Task: estimate the PBE+D3(BJ) result for ordered MgI0.75Br1.25 (space group Cm).
Answer: total (electronic + ionic) dielectric constant 6.7

Task: estimate the PBE result for AgAlTe2 (space group I-42d) (remark: doubtful).
Answer: total (electronic + ionic) dielectric constant 10.9